{"formula": "low-cristobalite SiO2(101) with surface Si–CH3 species at an areal density of 4.9 nm⁻²", "case": "surface Si atom (bonded to 4 O; 2.8 Å below the surface's top heavy atom; one of 4 alike)", "xc": "r2SCAN on r2SCAN+rVV10 geometries", "Bader charge of Si (ground state) [e]": 3.23, "Bader charge of Si (with the core hole, counting its charge) [e]": 3.51}
{"formula": "Si(111), with one H on each top Si atom", "case": "surface Si atom (bonded to 3 Si, and to O of the adsorbate; level with the adsorbate-free surface's top heavy atom) beside reacted hexafluoroacetylacetone (enol) (turned into C5H3F6O2 (with H from the slab, on Si)), coverage 0.87 per nm²", "xc": "r2SCAN on r2SCAN+rVV10 geometries", "remark": "other products may be lower", "Bader charge of Si (ground state) [e]": 0.77, "Bader charge of Si (with the core hole, counting its charge) [e]": -0.36}